When monoclinic Ag2Zn [#15] is calculated with r²SCAN, the permittivity at 633 nm (ε1) is -23 and the permittivity at 633 nm (ε2) is 6.8.
When Li6CaAmO6 [P-31c] is calculated with r²SCAN, the magnetisation is 0.38 T.